r2SCAN+rVV10 gives CaMgP2Sr in Cmc21 a valence-band separation Ev1 − Ev2 of 0.14 eV.
r2SCAN+rVV10 predicts that SbSe3Te in P21/m has an unscreened plasma energy of the conduction electrons of 2.71 eV, a lowest unscreened intraband plasma energy over electric-field directions of 0.19 eV, an energy of the lowest-lying plasmon of 1.12 eV, an interband absorption edge of 0.43 eV, a photon-energy span of the clear window above the plasmon of 0.00 eV and a solar absorptance αs (opaque) of 60 %.
r2SCAN gives As4Ca2GaNi3 in P-4m2 a real part of the dielectric function at 633 nm of 1.3 and an imaginary dielectric function ε2(633 nm) of 10.
r2SCAN+U predicts that LiCoF4 in P21/c has an avg. Bader vol. (Li) of 3.0 Å^3, an avg. Bader vol. (Co) of 7.2 Å^3 and an avg. Bader vol. (F) of 13.4 Å^3.
r2SCAN gives AlY2Zn3 in Fmmm an avg. Bader vol. (Y) of 16.6 Å^3, an avg. Bader vol. (Zn) of 22.9 Å^3 and an avg. Bader vol. (Al) of 20.2 Å^3.
r2SCAN gives Ba2FO3Sc in P4/nmm a mean Bader charge on barium atoms of 1.56 e, a mean Bader charge on scandium atoms of 2.03 e, a mean Bader charge on oxygen atoms of -1.42 e and a mean Bader charge on fluorine atoms of -0.88 e.
HSE06 predicts that C8H6F3NO in P-1 has a calculated smallest valence-to-conduction band separation at the same k-point of 4.46 eV and a bandgap calculated with spin–orbit coupling (SOC) of 4.46 eV.
HSE06 gives Sb4Te2Se in R-3m a bandgap calculated with spin–orbit coupling (SOC) of 0.00 eV.